DFT results

Mg5Ag6Cd (C2/m) by LDA (remark: doubtful) => density of states within about 0.4 eV of the Fermi energy 0.258 states/eV per atom
monoclinic Ag5Pd4 (C2/m), In incorporated on the Pd sublattice (In_Pd) (next to 8 Ag and 4 Pd), site fraction 1/16 by PBEsol => density of states within about 0.4 eV of the Fermi energy 0.407 states/eV per atom
tetragonal IrOTi3 (I4/mcm), neutral O vacancy (V_O), calculated in a cell of 30 atoms by HSE06 => density of states within about 0.4 eV of the Fermi energy 0.473 states/eV per atom
cubic AsFe3 (Pm-3n), Pb incorporated on the As sublattice (Pb_As), site fraction 1/8 by SCAN+rVV10 => density of states within about 0.4 eV of the Fermi energy 0.516 states/eV per atom, spin polarization near EF -51.38 %, net spin magnetisation per cell 61.24 Bohr magnetons, maximum local spin moment 2.604 Bohr magnetons
A7 antimony by PBEsol => density of states within about 0.4 eV of the Fermi energy 0.209 states/eV per atom
rhombohedral AuCNb2 (R-3m) by PBEsol => density of states within about 0.4 eV of the Fermi energy 0.499 states/eV per atom
monoclinic Hf4Pd3Rh (Pm), Zn incorporated on the Pd sublattice (Zn_Pd) (site 2 of 3), site fraction 1/12 by optB88-vdW => density of states within about 0.4 eV of the Fermi energy 0.770 states/eV per atom
cubic Co3Ga (Fm-3m) by GAM => density of states within about 0.4 eV of the Fermi energy 1.188 states/eV per atom, spin polarization near EF -70.25 %, maximum local spin moment 1.919 Bohr magnetons
Sc4C2SbP (P-6m2), As substituting for Sb, 1 in 4 by HSE06 => density of states within about 0.4 eV of the Fermi energy 0.177 states/eV per atom
tetragonal Al4GaPt (I41/amd) by r2SCAN => density of states within about 0.4 eV of the Fermi energy 0.217 states/eV per atom
tetragonal AsIrOY (P4/nmm), Sn incorporated on the Ir sublattice (Sn_Ir), site fraction 1/8 by PBEsol => density of states within about 0.4 eV of the Fermi energy 0.278 states/eV per atom
Y2PdAu3Ga4 (P-4m2), neutral Au vacancy (4-fold site), 30-atom cell by r2SCAN+SOC => density of states within about 0.4 eV of the Fermi energy 0.413 states/eV per atom
tetragonal GaPt6Ti (P4/mmm) by WC => density of states within about 0.4 eV of the Fermi energy 0.499 states/eV per atom
hexagonal Hf5Si3 (P63/mcm), Zr incorporated on the Hf sublattice (Zr_Hf) (15-fold site), with 10% zirconium by r2SCAN => density of states within about 0.4 eV of the Fermi energy 0.448 states/eV per atom
tetragonal BCaFe (P4/nmm) by r2SCAN => density of states within about 0.4 eV of the Fermi energy 0.561 states/eV per atom, spin polarization near EF -44.12 %, maximum local spin moment 1.153 Bohr magnetons
6R-tantalum(IV) sulfide, Cd incorporated on the Ta sublattice (Cd_Ta) (site 2 of 2), site fraction 1/8 by HSE06 => density of states within about 0.4 eV of the Fermi energy 0.352 states/eV per atom